At the RPBE on rescaled PBEsol geometries level, the [011]-oriented step edge on the (100) face of iridium (Ir) in Fm-3m, #225 (unreconstructed, monatomic step, from vicinal (3 -1 1), terrace width 4.1 Å) (remark: such dipoles came out smaller than the few measured ones) shows a step-induced dipole moment μ per edge repeat (μ > 0 lowers the work function) of 0.098 D.
At the r2SCAN+rVV10 on rescaled PBEsol geometries level, the open step along [1-100] on the (0001) surface of Ru in P63/mmc (unreconstructed, one layer high, from the vicinal (11-28) surface with terraces 5.4 Å wide, mean of two alternating steps) (remark: run without spin, though a magnetic state lies lower; such dipoles came out smaller than the few measured ones) shows a step-induced dipole moment μ per edge repeat (μ > 0 lowers the work function) of 0.399 D.
At the LDA on rescaled PBEsol geometries level, the open step along [11-2] on the (111) surface of NiSi2 (fluorite structure, unreconstructed, terrace ending in a whole Si-Ni-Si layer, one layer high, from the vicinal (021) surface with terraces 3.8 Å wide, lowest-energy edge termination in PBEsol at midway chemical potentials, whose least coordinated atom is Si with 6 neighbours, with 1 more Si atom per period than the crystal and its terraces would have) (remark: such dipoles came out smaller than the few measured ones) shows a step-induced dipole moment μ per edge repeat (μ > 0 lowers the work function) of -0.246 D.
At the r2SCAN+rVV10 on rescaled PBEsol geometries level, the B step (close-packed, with a triangular microfacet) on the (111) surface of Pt in Fm-3m (unreconstructed, one layer high, from the vicinal (775) surface with terraces 15.2 Å wide) (remark: run without spin, though a magnetic state lies lower; such dipoles came out smaller than the few measured ones) shows a step-induced dipole moment μ per edge repeat (μ > 0 lowers the work function) of 0.198 D.